Calculated properties

Task: estimate the DFT (PBEsol) result for the band of the skeletal bend at CH bonded to two C and Hf (the lower in wavenumber of 2 such; 4 modes per cell) at the reacting site after the step O-Hf(C5H5)2Cl* + H2O → O-Hf(C5H5)2(OH)* + HCl (earlier: HfCp2Cl2 binds at O-H and loses Cl as HCl) on α-cristobalite SiO2(101) with 4.9 single silanols per nm² (1.6 nm² cell) (remark: not checked against measurements; another conformer than in r2SCAN+rVV10; the product may have lower forms; rough, from few k-points).
Answer: infrared intensity (per cell, summed over both in-plane directions) 8.6 km/mol